Calculated properties

At the DD-PBE0 on HSE06 geometries level, the (Mn$_{Ga}$ + Sc$_{Ga}$) complex in GaN (gallium mononitride) (charge +1, spin 3/2, about Cs symmetry, nucleus: Ga with 4 N at 1.92 to 1.97 Å, 3.24 Å from the atom with the most spin, mean of 2 alike) shows an e²qQ/h for ⁶⁹Ga of 16.0 MHz and a local spin population from Voronoi analysis of 0.011 electrons.